Simulation summary

Lu4S5O (space group C2), As at the S position (As_S) (site 3 of 3), 5% As doping by PBEsol+D3(BJ) -> net spin moment of the cell 1 μB, largest spin moment on one atom 0.545 μB
rock-salt lead telluride, neutral Pb vacancy (V_Pb), 32-atom simulation cell by GGA-PBE (remark: doubtful) -> net spin moment of the cell 0.499 μB, largest spin moment on one atom 0.053 μB
lithium niobite (space group P6_3/mmc), neutral Nb vacancy (V_Nb), 32-atom simulation cell by HSE03 (remark: doubtful) -> net spin moment of the cell 0.001 μB, largest spin moment on one atom 0.001 μB
ordered MoS0.5Te1.5 (space group P3m1), neutral Te interstitial (Te_i), 24-atom simulation cell by GGA-PBE (remark: doubtful) -> net spin moment of the cell 0.106 μB, largest spin moment on one atom 0.038 μB
TiAsCl (space group P3m1), vanadium at the Ti position, biaxial ε∥ = -1% on (0001), doping level 1/9 by PBE+D3(BJ) (remark: doubtful: the moment doesn't fit the electron count, so bands are partly filled on this k-mesh) -> net spin moment of the cell 0.546 μB, largest spin moment on one atom 0.391 μB
Mg3SSe2 (space group Imm2), In at the Mg position (In_Mg) (next to 1 S and 3 Se), 1 in every 15 substituted by r²SCAN (remark: doubtful: the moment doesn't fit the electron count, so bands are partly filled on this k-mesh) -> net spin moment of the cell 0.751 μB, largest spin moment on one atom 0.207 μB
M'-yttrium tantalate (space group P2/c), neutral Li at an interstitial site (Li_i), 24-atom simulation cell by GGA-PBEsol (remark: doubtful: the moment doesn't fit the electron count, so bands are partly filled on this k-mesh) -> net spin moment of the cell 0.827 μB, largest spin moment on one atom 0.264 μB
Sr3As2O8 (space group R-3m), Ge substituting for As, 1 in 4 by GGA-PBE -> net spin moment of the cell 1 μB, largest spin moment on one atom 0.176 μB